crystal & space group & case & functional & remark & result \\
\hline
NiCuSi & F-43m & Ag substituting for Cu, 1 in 8 & PBEsol & - & density of states within about 0.4 eV of the Fermi level 0.476 states/eV per atom \\
SnSi4CGe4 & Cm & neutral Si vacancy (site 4 of 4), 30-atom cell & PBEsol & - & mean outward shift of the defect site's first shell of neighbours -0.501 Å; largest shift of a host atom 1.626 Å \\
ZnCd₄SSe₂Te₂ & Cm, monoclinic & - & PBE & - & volume 30.0 Å³ per atom \\
CdHgZnS₃(112̄0) & P3m1, trigonal & 4.1 Å thin film & LDA & doubtful: it includes the strain energy of another functional's geometry & surface energy 0.37 J/m² \\